BN (F-43m), defect pair of carbon at the nitrogen position and oxygen at the nitrogen position by hybrid DFT (HSE06) → binding energy (positive if they attract) (C_N(0) + O_N(+1) → C_N–O_N(+1)) 0.14 eV, binding energy (positive if they attract) (C_N(-1) + O_N(+1) → C_N–O_N(0)) 0.85 eV
monoclinic HfO2, defect pair of niobium at the hafnium position and fluorine at an interstitial site by PBE0 (remark: Nb_Hf–F_i can rearrange into a lower defect; the host may rearrange around F_i(0); F_i can rearrange into a lower defect) → binding energy (positive if they attract) (Nb_Hf(+1) + F_i(0) → Nb_Hf–F_i(+1)) 0.05 eV
HfZrO4 (Pc), defect pair of lanthanum at the zirconium position and strontium at the hafnium position, ordered alloy by hybrid DFT (HSE06) → binding energy (positive if they attract) (Fermi level at mid-gap) -0.17 eV, binding energy (positive if they attract) (Fermi level at the conduction band's bottom) -0.17 eV, binding energy (positive if they attract) (between neutral defects) 0.38 eV
beta-Ga2O3 (C2/m), Mg on Ga's site next to interstitial Ga by hybrid DFT (HSE06) → binding energy (positive if they attract) (Mg_Ga(-1) + Ga_i(+3) → Mg_Ga–Ga_i(+2)) 1.66 eV, binding energy (positive if they attract) (Mg_Ga(-1) + Ga_i(+1) → Mg_Ga–Ga_i(0)) 0.47 eV